Simulation summary

PBEsol run on monoclinic OsFeNi2B4 in Pm, monoclinic (remark: doubtful: it includes the strain energy of another functional's geometry) finished: enthalpy of mixing ΔH_mix from the Pm end members OsFe3B4 and OsNi3B4 = -9.692 meV atom⁻¹